{"formula": "LiScS2", "sg": "R-3m", "case": "neutral S vacancy", "xc": "r²SCAN", "total magnetic moment difference (cell with one vacancy minus perfect cell) [μ_B]": 1.07}